Q: What does r2SCAN+rVV10 give for orthorhombic digallium tritelluride (Imm2)?
A: The hole effective mass along a is 0.25 mₑ, the hole effective mass along c is 1.2 mₑ and the b-axis hole effective mass is 3.9 mₑ.
When Ga2Te3 (α, cubic, F-43m) is measured, the hole mass is 0.23 m_e.

Q: What does DFT-r2SCAN give for cubic HfTiMoRh (F-43m)?
A: The reflectance trough wavelength is 560 nm and the reflectance at the dip is 53 %.

Task: estimate the DFT-r2SCAN result for CaNi4SbP2 (P4/mmm).
Answer: interband contribution to ε_2 at 3 eV 9.6 and interband contribution to ε_2 at 5 eV 7.3

Task: estimate the DFT-r2SCAN result for Co6RhPt (P-6m2).
Answer: density of states at the Fermi level 0.81 per eV per atom

Task: estimate the r2SCAN+rVV10 result for La3InSe2 (Immm).
Answer: EFG V_zz (In) 11.8 ×10²¹ V/m², asymmetry parameter η of the In EFG tensor 0.65, unsigned quadrupole coupling constant (QCC) of In 220 MHz, highest pure quadrupole resonance frequency of indium 35.3 MHz, EFG V_zz (Se) -0.93 ×10²¹ V/m² and asymmetry parameter η of the Se EFG tensor 0.84

Q: What does DFT-r2SCAN give for Zr2MnGa2 (P4/mbm)?
A: The EFG V_zz (Zr) is -4.86 ×10²¹ V/m², the asymmetry parameter η of the Zr EFG tensor is 0.63, the unsigned quadrupole coupling constant (QCC) of Zr is 20.7 MHz, the highest pure quadrupole resonance frequency of zirconium is 5.82 MHz, the EFG V_zz (Mn) is 2.78 ×10²¹ V/m² and the asymmetry parameter η of the Mn EFG tensor is 0.10.

Task: estimate the r2SCAN+rVV10 result for monoclinic SrAcGaS4 (P21/m).
Answer: electron band mass 0.61 mₑ

Q: What does DFT-r2SCAN give for tetragonal BaNbRuAs2 (I-4m2)?
A: The R(450 nm) is 42 %, the R(550 nm) is 38 %, the R(633 nm) is 43 % and the R(650 nm) is 44 %.